DFT results

Task: estimate the GLLB-SC result for a nanosheet of PbTiBr6 (uniaxial ε = +0.8% along the shortest lattice translation).
Answer: directionally averaged hole effective mass (harmonic mean) 1.190 m_e